## Nb$_5$W$_3$ (110) (space group P4/mmm, No. 123), 9.1 Å film
rev-vdW-DF2 results
remark: doubtful: it includes the strain energy of another functional's geometry
surface formation energy: 2.78 J/m2

## Zr$_3$PtPd$_2$Al$_3$ (10$\bar{1}$0) (space group P$\bar{6}$2m, No. 189), 6.0 Å film
WC results
remark: doubtful: it includes the strain energy of another functional's geometry
surface formation energy: 2.17 J/m2

## thallium periodate (001) (space group I4$_1$/a, No. 88), 12.6 Å film
GGA-PBEsol results
surface formation energy: 0.14 J/m2

## BaPt$_4$Al$_4$ (101) (space group I4/m, No. 87), 8.2 Å film
r²SCAN+SOC results
surface formation energy: 1.47 J/m2

## Al$_2$BP$_2$As (100) (space group I$\bar{4}$m2, No. 119), 9.1 Å film
r²SCAN results
surface formation energy: 0.86 J/m2

## ZrCoNiSn (space group F-43m), (110) surface, 6.6 Å film
LDA results
remark: doubtful: it includes the strain energy of another functional's geometry
surface formation energy: 1.77 J/m2

## Ti$_2$TaIr (110) (space group P4/mmm, No. 123), 6.5 Å film
WC results
remark: doubtful: it includes the strain energy of another functional's geometry
surface formation energy: 2.45 J/m2

## Sc$_4$AgZn (101) (space group P4/mmm, No. 123), 9.4 Å film
HSE results
remark: doubtful: it includes the strain energy of another functional's geometry
surface formation energy: 1.48 J/m2

## CoCu$_5$Al (100) (space group I4mm, No. 107), 5.2 Å film
HSE results
remark: doubtful: it includes the strain energy of another functional's geometry
surface formation energy: 1.40 J/m2

## Cu3InSe4 (space group I-42m), (100) surface, 11.2 Å film
HISS results
remark: doubtful: it includes the strain energy of another functional's geometry
surface formation energy: 0.68 J/m2

## RuTlF6 (space group R-3m), (11-20) surface, 11.6 Å film
GGA-PBEsol results
surface formation energy: 0.06 J/m2

## PuSbTe (100) (space group P4/nmm, No. 129), 4.3 Å film
PET-OMat-S (machine-learned potential) results
surface formation energy: 0.48 J/m2

## ordered Cd$_{0.2}$Hg$_{0.8}$S$_{0.2}$Te$_{0.8}$ (100) (space group Imm2, No. 44), 9.0 Å film
GAM results
remark: doubtful: it includes the strain energy of another functional's geometry
surface formation energy: 0.10 J/m2

## SrHOI (010) (space group Pnma, No. 62), 8.4 Å film
HSE12+SOC results
remark: doubtful: it includes the strain energy of another functional's geometry
surface formation energy: 0.38 J/m2

## AgIn$_3$ (11$\bar{2}$0) (space group P$\bar{6}$m2, No. 187), 9.7 Å film
PET-MAD-S 1.6 (machine-learned potential) results
remark: doubtful: the cells may differ in a second way, such as a distortion that only some of them made, so their differences needn't come from the stated change
surface formation energy: 0.38 J/m2

## Ti2Cr2C3 (space group C2/m), (110) surface, 11.3 Å film
r²SCAN results
remark: doubtful: it includes the strain energy of another functional's geometry
surface formation energy: 3.03 J/m2

## CoNi2Al2 (space group R-3m), (10-11) surface, 9.1 Å film
r²SCAN results
remark: doubtful: the cells may differ in a second way, such as a distortion that only some of them made, so their differences needn't come from the stated change
surface formation energy: 1.83 J/m2

## La$_2$Sb (101) (space group P4/nmm, No. 129), 12.3 Å film
MACE-MPA-0 (machine-learned potential) results
surface formation energy: 0.78 J/m2

## FeCu$_8$ (110) (space group I4/mmm, No. 139), 10.7 Å film
r²SCAN+rVV10 results
remark: not the ground state; doubtful: it includes the strain energy of another functional's geometry
surface formation energy: 1.96 J/m2

## chromium tetraphosphide (001) (space group C2/c, No. 15), 10.6 Å film
vdW-DF2 results
remark: doubtful: it includes the strain energy of another functional's geometry
surface formation energy: 0.43 J/m2

## Sc$_2$CS (11$\bar{2}$0) (space group P6$_3$/mmc, No. 194), 8.5 Å film
HSE results
remark: doubtful: it includes the strain energy of another functional's geometry
surface formation energy: 1.81 J/m2

## SrMgAu (001) (space group Pnma, No. 62), 8.9 Å film
r²SCAN results
surface formation energy: 0.70 J/m2

## CaVB$_4$ (11$\bar{2}$0) (space group P6/mmm, No. 191), 6.1 Å film
GGA-PBEsol results
surface formation energy: 2.54 J/m2

## Hf$_3$SiC (110) (space group Cmcm, No. 63), 13.0 Å film
r²SCAN+SOC results
remark: doubtful: it includes the strain energy of another functional's geometry
surface formation energy: 2.57 J/m2

## B$_5$As$_3$Sb$_2$ (100) (space group C2, No. 5), 7.8 Å film
r²SCAN results
surface formation energy: 1.62 J/m2

## Ru$_3$GaAl$_2$ (010) (space group Cmmm, No. 65), 12.6 Å film
HSE03 results
remark: doubtful: it includes the strain energy of another functional's geometry
surface formation energy: 2.52 J/m2

## RuNi$_4$Al$_5$ (100) (space group C2/m, No. 12), 11.8 Å film
WC results
remark: doubtful: it includes the strain energy of another functional's geometry
surface formation energy: 2.28 J/m2

## HfTaCN (space group R-3m), (11-20) surface, 6.3 Å film
PET-MAD-S 1.6 (machine-learned potential) results
surface formation energy: 3.16 J/m2

## zircon lutetium orthovanadate (100), 3.5 Å film
r²SCAN results
surface formation energy: 0.79 J/m2

## Pd$_5$AuAl$_6$ (001) (space group P2/m, No. 10), 13.0 Å film
PET-OMAD-S (machine-learned potential) results
surface formation energy: 1.21 J/m2

## Ti$_7$Rh (100) (space group Immm, No. 71), 6.1 Å film
PET-OMAD-S (machine-learned potential) results
surface formation energy: 2.02 J/m2

## V$_2$WCr$_3$ (100) (space group Cmmm, No. 65), 6.2 Å film
GGA-PBEsol results
surface formation energy: 3.49 J/m2